Mg3Te2Se2 (P21/c) was studied in HSEsol, where its electronic permittivity equals 5.71, its lowest optical vibration at Γ equals 53 cm⁻¹ and its highest vibration at Γ, with the longitudinal shift equals 339 cm⁻¹. Sn3GeS4 (R3, #146) was studied in r2SCANh, where its formation energy equals -0.40 eV per atom. Ba2AsF (R-3m, #166) was studied in r²SCAN, where its density equals 5.09 g/cm³, its energy above competing phases equals 138 meV/atom and its cohesive energy equals 4.22 eV/atom. Within HSE06, Cu4TiS4 (I-42m, #121) is found to have a computed band gap of 2.48 eV. Within r²SCAN, MnP-type platinum silicide is found to have a resistivity times mean free path of 17.1 10⁻¹⁶ Ω m², a resistivity times mean free path, along the best axis of 15.4 10⁻¹⁶ Ω m², a resistivity times mean free path, along the worst axis of 19.2 10⁻¹⁶ Ω m² and a spin polarisation of the current, negative for the minority spin of 0.00 %. Within Boltzmann equation in the hybrid HSE06, Cu2ZnSnSeS3 (P1, #1) is found to have a share of the lattice thermal conductivity that is tunnelling between modes at 300 K by the Boltzmann equation in HSE06 of 1.63 %, a ratio of the best direction's lattice thermal conductivity to the worst's at 300 K by the Boltzmann equation in HSE06 of 1.16, a lattice thermal conductivity in its worst direction at 300 K by the Boltzmann equation in HSE06 of 6.58 W/(m K), a mean width of the phonons, as a share of their frequency, at 300 K by the Boltzmann equation in HSE06 of 2.85 % and a mean lattice thermal conductivity in HSE06 at 300 K of 7.1 W/(m K). V3C2H (R-3m, #166) was studied in PBEsol, where its volume equals 8.4 Å³ per atom. Within HSE06, Cd2HfNbO6 (R3, #146) is found to have a formation energy of -2.37 eV per atom. LuTe3 (lutetium tritelluride) (Cmcm, #63) (spin-orbit: if heavy) was studied in Ziman's formula (on r2SCAN's electron-phonon coupling, with PBEsol's spin-orbit correction), where its rise of the phonon-limited resistivity with temperature at 300 K in r2SCAN, with any correction for spin-orbit coupling equals 0.343 % per K. the (012) MgSnSbAs surface (I2_12_12_1, #24) was studied in r²SCAN, where its surface energy equals 0.56 J/m². Na2S3 (sodium trisulfide) (C2/c, #15) (gap: HSE06, wavelength: 589, thickness: 500) was studied in r2SCAN+rVV10 with independent particles and HSE06's gap, at long wavelengths, where its long-wave refractive index by independent particles equals 2.09 and its long-wave birefringence by independent particles equals 0.575. AlTeI (Pbca, #61) was studied in HSE06, where its net magnetic moment equals 0.00 μB per atom. Within r²SCAN, RbTlEr4Ta2W4O24 (P-1, #2) is found to have a density of 5.58 g/cm³ and an energy above competing phases of 92 meV/atom. Be3Al5B4 (P-43m) was studied in r²SCAN, where its density equals 2.63 g/cm³, its energy above competing phases equals 109 meV/atom, its cohesive energy equals 4.48 eV/atom and its states at Fermi level equals 0.16 per eV per atom. Within ensemble Monte Carlo (on r2SCAN's valleys corrected by HSE06), inverse spinel magnesium orthostannate (Imma, #74) (bands: hse06, direction: fastest, kelvin: 300, field: 100, length: 50) is found to have a maximum drift velocity of electrons of 2.47 10⁷ cm/s, a field at which electrons reach 90% of their maximum velocity of 440 kV/cm, a field at the electrons' peak velocity of 600 kV/cm, a fall of the electrons' velocity between the field of its maximum and twice that field of 26 %, a drift velocity of electrons at 100 kV/cm of 1.22 10⁷ cm/s and a mean energy of electrons at 100 kV/cm of 0.055 eV. Within r²SCAN, Tl2Ca2Pb2Mg3Ge4Se16 (I-42d, #122) (temperature: 300) is found to have a lattice thermal conductivity along c at 300 K by the Boltzmann equation in r2SCAN of 0.31 W/(m K). Within r2SCAN+rVV10, AuAsI (P-1) is found to have a volume of 30.2 Å³ per atom. Within r²SCAN, GdCuO2 (Pnma, #62) is found to have a formation energy of -2.49 eV per atom. Within HSE06, Lu2GeO5 (C2/c) is found to have a computed least direct gap of 5.55 eV. Within r²SCAN, the (110) surface of GaTiTaO6 (P42nm) is found to have an ionization potential of 7.94 eV. Within r²SCAN, HfZrC2 (R-3m, #166) is found to have a shear modulus of 183 GPa and a Young's modulus of 437 GPa. the (201) Zr4O5N2 surface (Fmm2, #42) was studied in r²SCAN (remark: may be polar), where its surface energy equals 1.24 J/m². Within r2SCAN+rVV10, Cu11CoIn4S16 (P-4m2, #115) is found to have a net magnetic moment of 0.08 μB per atom. the (100) C15 ZrV2 surface was studied in PBEsol, where its work function equals 3.66 eV.